Calculated properties

diamond cubic elemental silicon (Fd-3m), B(Si)-Mn(i), charge +1, spin 5/2, about C3v symmetry, nucleus: Si with 4 Si at 2.36 to 2.42 Å and 1 Mn at 2.82 Å, 2.82 Å from the atom with the most spin, mean of 3 alike
functional: PBEsol on HSE06 geometries
Voronoi spin population of the atom: 0.051 electrons